Computed values

Q: What does DD-PBE0 give for an interstitial H2 molecule in amorphous InGaZnO4 (cooled at 270 K/ps) (remark: a learned potential made the glass; not checked against measurements)?
A: The std. dev. among sites neighboring voids of the lowest single-hop Ea for H2 migration (charge 0) is 0.48 eV and the site-to-site standard deviation of the lowest barrier for splitting H2 into one metal-bonded hydrogen and a hydroxyl group in a single hop (sites beside voids, charge 0) is 0.15 eV.